{"formula": "InGaZnO₄ (amorphous, low density, 4.75 g/cm³)", "case": "O atom (bonded to 1 In and 2 Zn at 1.84 to 2.07 Å), quenched sample no. 3, free of defects", "xc": "HSE06 on r2SCAN geometries", "remark": "such values missed their lab check; a learned potential made the glass", "nuclear quadrupole coupling constant C_Q of ¹⁷O [MHz]": 4.87}